Relaxed structures from a DFT study of the aqueous cleavage of the Si-O bond of SiF3-OSiH3 (a cluster model of SiO2) by water; 4 further explicit waters

They can include metastable forms and fragments. Learned potentials proposed many of the starting structures.

The reactants' complex (3 F, 13 H, 6 O and 2 Si atoms, singlet), relaxed in B3LYP-D4 in a continuum of water:
24
pbc="F F F"
F -1.253 -0.939 0.324
Si -0.601 -2.23 -0.323
F -0.671 -2.135 -1.904
F -1.624 -3.399 0.039
O 0.812 -2.628 0.26
Si 2.442 -2.376 0.479
O 1.372 1.529 1.158
O -2.802 1.886 -0.094
O -1.251 1.167 -2.228
O -1.139 2.107 2.059
O 0.956 0.044 -1.062
H 3.094 -2.197 -0.835
H 2.955 -3.591 1.147
H 2.642 -1.194 1.342
H 1.16 0.611 -0.272
H 0.469 1.717 1.525
H -1.764 2.022 1.293
H -3.229 2.729 -0.307
H -2.256 1.662 -0.89
H -0.969 1.929 -2.756
H -1.459 1.473 2.718
H 1.79 0.939 1.804
H -0.416 0.789 -1.852
H 1.743 0.084 -1.625

The products' complex (3 F, 13 H, 6 O and 2 Si atoms, singlet), relaxed in B3LYP-D4 in a continuum of water:
24
pbc="F F F"
F 1.379 -0.312 2.236
Si 0.39 -1.663 2.073
F -0.597 -3.044 1.9
F 1.106 -2.355 3.375
O -1.189 1.491 0.774
Si -2.252 1.275 -0.484
O 1.054 -1.924 0.547
O -0.954 -0.686 2.312
O 0.597 -0.302 -3.201
O 1.957 -0.085 -1.006
O 1.377 2.131 0.107
H -2.166 2.498 -1.311
H -3.636 1.091 0.018
H -1.877 0.089 -1.297
H 0.696 -2.685 0.066
H 1.614 -0.817 -0.38
H -1.799 -1.16 2.294
H -1.089 0.728 1.407
H 0.78 0.41 -3.836
H -0.356 -0.236 -3.02
H 1.422 -0.151 -1.871
H 1.742 0.831 -0.573
H 1.369 2.879 -0.51
H 0.434 1.998 0.381

An intermediate (3 F, 13 H, 6 O and 2 Si atoms, singlet), relaxed in B3LYP-D4 in a continuum of water:
24
pbc="F F F"
F -1.091 1.222 -0.262
Si 0.046 1.605 0.947
F 1.168 2.052 2.163
F -0.875 2.893 1.364
O -0.254 0.146 1.703
Si 0.331 -0.484 3.127
O 1.964 -0.558 -1.572
O -1.443 0.641 -2.892
O 1.225 1.73 -0.235
O -1.445 -1.817 0.127
O -0.312 -1.554 -2.152
H -0.038 0.372 4.278
H -0.318 -1.808 3.271
H 1.799 -0.663 3.073
H 2.48 -0.319 -2.358
H 0.637 -1.199 -1.948
H -2.385 0.59 -3.118
H -1.41 1.027 -1.99
H 2.076 2.043 0.106
H -1.07 -1.098 0.689
H -0.755 -1.725 -1.237
H -1.248 -2.643 0.596
H -0.81 -0.751 -2.542
H 1.727 0.299 -1.137

The products' complex (3 F, 13 H, 6 O and 2 Si atoms, singlet), relaxed in B3LYP-D4 in a continuum of water:
24
pbc="F F F"
F -1.6 -0.991 -2.431
Si -0.034 -0.755 -2.558
F 0.398 -1.618 -3.832
F 0.232 0.74 -3.024
O -1.162 1.121 -0.468
Si -2.587 0.692 0.24
O 2.936 0.388 -0.32
O -0.001 -2.169 0.864
O 0.092 -0.236 2.726
O 1.003 1.704 1.037
O 0.822 -1.185 -1.299
H -3.655 0.919 -0.761
H -2.604 -0.737 0.642
H -2.851 1.52 1.446
H 2.294 -0.214 -0.753
H 3.363 0.867 -1.047
H -0.936 -2.42 0.789
H 0.025 -1.476 1.582
H 0.719 -0.421 3.441
H 0.478 0.525 2.228
H 1.209 2.624 1.259
H 1.792 1.342 0.553
H 0.448 -1.579 -0.409
H -0.382 1.362 0.095

An intermediate (3 F, 13 H, 6 O and 2 Si atoms, singlet), relaxed in B3LYP-D4 in a continuum of water:
24
pbc="F F F"
F -0.837 -3.226 1.208
Si -0.421 -1.722 0.727
F 0.476 -1.528 2.13
F -1.472 -1.876 -0.586
O 0.906 -1.492 -0.238
Si 1.176 -1.68 -1.866
O 1.699 1.223 0.506
O -2.421 1.139 -0.504
O -0.159 1.503 2.511
O -1.325 -0.324 1.19
O -0.108 2.174 -1.391
H 0.805 -3.047 -2.298
H 0.413 -0.678 -2.646
H 2.626 -1.464 -2.074
H -2.874 0.669 -1.222
H 2.625 1.507 0.489
H -0.887 0.36 1.832
H -1.604 1.543 -0.914
H 0.167 1.267 3.394
H 0.64 1.535 1.931
H -1.859 0.223 0.458
H 1.713 0.257 0.352
H 0.147 1.778 -2.238
H 0.574 1.861 -0.751

An intermediate (3 F, 13 H, 6 O and 2 Si atoms, singlet), relaxed in B3LYP-D4 in a continuum of water:
24
pbc="F F F"
F -1.789 -0.803 -2.619
Si -0.338 -0.758 -1.876
F 0.257 -1.961 -2.855
F 0.769 0.305 -2.409
O -1.075 0.692 -0.907
Si -2.694 1.173 -0.795
O 2.626 -1.724 0.27
O -0.642 -0.819 2
O 1.884 0.303 1.917
O 0.574 2.044 0.362
O -0.061 -1.592 -0.498
H -2.712 2.214 0.254
H -3.145 1.724 -2.088
H -3.508 0.006 -0.397
H 2.858 -2.561 0.7
H 1.704 -1.844 -0.049
H -1.329 -0.153 2.151
H 0.209 -0.355 2.168
H 2.533 0.562 2.587
H 2.292 -0.431 1.388
H 1.184 2.494 -0.243
H 1.136 1.449 0.931
H -0.375 -1.237 0.378
H -0.356 1.272 -0.367

An intermediate (3 F, 13 H, 6 O and 2 Si atoms, singlet), relaxed in B3LYP-D4 in a continuum of water:
24
pbc="F F F"
F 1.276 -2.489 -0.172
Si 1.15 -1.01 0.624
F 2.809 -0.783 0.616
F 1.153 -1.767 2.127
O 0.783 0.529 1.241
Si 0.37 1.147 2.691
O -0.749 -1.328 0.538
O -0.196 -1.605 -2.977
O 1.033 -0.259 -1.082
O -0.134 2.154 -1.279
O -2.219 0.663 -0.231
H 0.072 2.59 2.504
H 1.47 1.024 3.684
H -0.839 0.491 3.255
H -1.343 -0.555 0.247
H -1.01 -2.113 0.03
H -1.018 -1.984 -2.626
H 0.31 -2.37 -3.295
H 0.655 0.661 -1.135
H 0.591 -0.808 -1.8
H 0.234 2.856 -0.717
H -0.196 2.539 -2.168
H -1.57 1.306 -0.598
H -2.634 1.114 0.52
